Crystal & Space group & Method & Mean bond length at the S site for 4-fold coordination [Å] \\
\hline
Hg$_{6}$TeS$_{5}$ & P1 & PBEsol & 2.744 \\
Cd4Se3S & Amm2 & PBEsol & 2.552 \\